formula  space group  functional  net magnetic moment μ [μB/atom]  measured
orthorhombic SeO3  Ama2  r2SCAN+rVV10  0.0  -
AlB2-type MnB2  -  r2SCAN  0.0  saturation moment per atom 0.0633 μB (AlB2 type)